DFT results

amorphous Ga-Zn oxide (Ga:Zn = 1:1), O atom (bonded to 3 Ga and 1 Zn; to 2 Ga and 2 Zn without the defect; 2.28 Å from the defect) at an O vacancy (charge +2; the missing O was bonded to 2 Ga and 1 Zn; nearest metals Ga at 2.0 Å, Ga at 2.1 Å, Zn at 2.1 Å, Ga at 2.2 Å and Ga at 3.2 Å)
functional: DFT (r2SCAN)
remark: such values missed their lab check; a learned potential made the glass; includes a lasting rearrangement of the glass; the sign means little, as η is near 1
¹⁷O quadrupolar coupling constant C_Q: -3.30 MHz
asymmetry parameter η of the electric field gradient tensor: 0.99

amorphous In-Ga-Zn-O (In:Ga:Zn = 2:3:1), O atom (bonded to 3 In and 1 Zn; 3.98 Å from the defect) at interstitial H (charge +1; as a hydroxyl; nearest metals Ga at 2.4 Å, In at 2.5 Å, Ga at 2.5 Å, Ga at 2.8 Å and Ga at 3.0 Å)
functional: HSE06 on r2SCAN geometries
remark: such values missed their lab check; a learned potential made the glass; includes a lasting rearrangement of the glass
¹⁷O quadrupolar coupling constant C_Q: 3.10 MHz

amorphous InGaO_x (In/Ga = 3/1), O atom (bonded to 2 In and 1 Ga; to 3 In and 1 Ga without the defect; 3.95 Å from the defect) at interstitial H (charge -1; as a hydroxyl; nearest metals In at 2.5 Å, In at 2.6 Å, In at 2.8 Å, In at 3.0 Å and In at 3.3 Å)
functional: HSE06 on r2SCAN geometries
remark: such values missed their lab check; a learned potential made the glass; it may ionize in a larger cell; metals trap two of the electrons, and in HSE06 such forms are almost never as stable as charge +1
¹⁷O quadrupolar coupling constant C_Q: 4.54 MHz

amorphous GaZnO_x (Ga/Zn = 5/1), O atom (bonded to 3 Ga; 3.64 Å from the defect) at an O vacancy (charge +2; the missing O was bonded to 3 Ga; nearest metals Ga at 1.9 Å, Ga at 2.6 Å, Ga at 2.8 Å, Ga at 3.0 Å and Ga at 3.0 Å)
functional: LAK on r2SCAN geometries
remark: such values missed their lab check; a learned potential made the glass; includes a lasting rearrangement of the glass
¹⁷O quadrupolar coupling constant C_Q: 5.60 MHz

amorphous In-Ga-Zn-O (In:Ga:Zn = 1:4:1), O atom (bonded to 3 Ga at 1.86 to 2.07 Å), defect-free, melt-quenched sample 5
functional: DFT (r2SCAN)
remark: such values missed their lab check; a learned potential made the glass
¹⁷O quadrupolar coupling constant C_Q: 5.15 MHz
asymmetry parameter η of the electric field gradient tensor: 0.44

amorphous InZnO_x (In/Zn = 1/3), O atom (bonded to 2 In and 2 Zn; 3.06 Å from the defect) at interstitial H (charge -1; as H on metal; nearest metals Zn at 1.6 Å, Zn at 1.7 Å, Zn at 2.7 Å, In at 2.9 Å and Zn at 3.2 Å)
functional: LAK on r2SCAN geometries
remark: such values missed their lab check; a learned potential made the glass; usually not the lowest form at this charge; includes a lasting rearrangement of the glass
¹⁷O quadrupolar coupling constant C_Q: 1.27 MHz

amorphous InGaO_x (In/Ga = 1/5), O atom (bonded to 3 Ga at 1.83 to 1.91 Å) (the higher in coupling of 2 such), defect-free, melt-quenched sample 7
functional: DFT (r2SCAN)
remark: such values missed their lab check; a learned potential made the glass
¹⁷O quadrupolar coupling constant C_Q: 5.20 MHz
asymmetry parameter η of the electric field gradient tensor: 0.34

amorphous In₂O₃, O atom (bonded to 4 In; 3.20 Å from the defect) at interstitial H (charge -1; as a hydroxyl; nearest metals In at 2.5 Å, In at 2.6 Å, In at 2.6 Å, In at 2.7 Å and In at 3.0 Å)
functional: LAK on r2SCAN geometries
remark: such values missed their lab check; a learned potential made the glass; it may ionize in a larger cell; metals trap two of the electrons, and in HSE06 such forms are almost never as stable as charge +1; includes a lasting rearrangement of the glass
¹⁷O quadrupolar coupling constant C_Q: 1.28 MHz

amorphous In-Zn oxide (In:Zn = 1:1), O atom (bonded to 2 In and 2 Zn at 1.97 to 2.32 Å), defect-free, quenched sample 5
functional: DFT (r2SCAN)
remark: such values missed their lab check; a learned potential made the glass
¹⁷O quadrupolar coupling constant C_Q: 2.81 MHz
asymmetry parameter η of the electric field gradient tensor: 0.67

amorphous In-Zn oxide (In:Zn = 1:2), O atom (bonded to 1 In and 2 Zn at 1.92 to 2.15 Å), defect-free, quenched sample 7
functional: HSE06 on r2SCAN geometries
remark: such values missed their lab check; a learned potential made the glass
¹⁷O quadrupolar coupling constant C_Q: 4.64 MHz

amorphous InZnO_x (In/Zn = 2/1), O atom (bonded to 4 In; 2.88 Å from the defect) at interstitial H (charge -1; as H on metal; nearest metals Zn at 1.9 Å, In at 2.0 Å, Zn at 2.1 Å, Zn at 2.8 Å and In at 3.3 Å)
functional: LAK on r2SCAN geometries
remark: such values missed their lab check; a learned potential made the glass; usually not the lowest form at this charge
¹⁷O quadrupolar coupling constant C_Q: 2.35 MHz

amorphous In-Ga-Zn oxide (In:Ga:Zn = 1:2:1), O atom (bonded to 2 Ga and 1 Zn at 1.85 to 1.95 Å), defect-free, quenched sample 5
functional: DFT (r2SCAN)
remark: such values missed their lab check; a learned potential made the glass
¹⁷O quadrupolar coupling constant C_Q: 5.33 MHz
asymmetry parameter η of the electric field gradient tensor: 0.30